Calculated properties

DFT (PBE) predicts that the neutral In self-interstitial in InGa2As3 (P3m1) (24-atom supercell, elemental reference states) has a defect formation energy of 2.27 eV. PBEsol+D3 gives neutral antisite B on the Al sublattice (site 1 of 2) in GaAl2BN4 (Aem2) (32-atom supercell, elemental reference states) (remark: doubtful: it includes the strain energy of another functional's geometry) a defect formation energy of 2.54 eV. RPBE+D3 predicts that a neutral Te vacancy defect (site 4 of 4) in a sheet of ordered BiSbSe0.5S0.5Te2 (20-atom supercell, elemental reference states) (remark: doubtful: it includes the strain energy of another functional's geometry) has a defect formation energy of 1.37 eV. DFT (PBE) gives a neutral N vacancy (next to 4 Al and 2 Sc) in ScAl3N4 (Pm-3m) (32-atom cell, from the pure elements) a defect formation energy of 4.03 eV. DFT-LDA gives the neutral P self-interstitial in MoP (P3m1) (36-atom simulation cell, P-rich chemical potentials) (remark: doubtful: it includes the strain energy of another functional's geometry) a defect formation energy of 4.13 eV. DFT (PBE) predicts that neutral antisite Ga on the Sc sublattice in Sc3Al2GaN6 (R3) (24-atom supercell, elemental reference states) has a defect formation energy of 2.34 eV. PBE+D3(BJ) predicts that a neutral Ta vacancy in TaMoS4 (P-6m2) (under +1% of biaxial strain in the (0001) plane, 24-atom cell, from the pure elements) has a defect formation energy of 5.62 eV. DFT (PBEsol) gives a neutral O vacancy defect in CuCrO2 (C2/m) (32-atom supercell, elemental reference states) a defect formation energy of 4.60 eV. PET-OMat-S (machine-learned potential) gives a neutral Se vacancy defect (site 1 of 2) in Pt3S2Se4 (C2/m) (27-atom supercell, elemental reference states) (remark: doubtful: it includes the strain energy of another functional's geometry) a defect formation energy of 1.40 eV. DFT-LDA gives a neutral Zr vacancy defect (site 2 of 2) in ordered ZrGe0.5Si0.5O4 (Cmm2) (24-atom supercell, elemental reference states) (remark: doubtful: it includes the strain energy of another functional's geometry) a defect formation energy of 16.06 eV. DFT (PBEsol) predicts that neutral antisite Zr on the Si sublattice (next to 2 Hf, 5 Si, 2 Ti and 1 Zr) in ordered Hf0.25Zr0.25Ti0.5Si2 (C222) (36-atom supercell, elemental reference states) has a defect formation energy of 1.47 eV. DFT (PBE) predicts that a neutral In vacancy defect in Au3AgIn (P3m1) (30-atom supercell, elemental reference states) has a defect formation energy of 1.38 eV.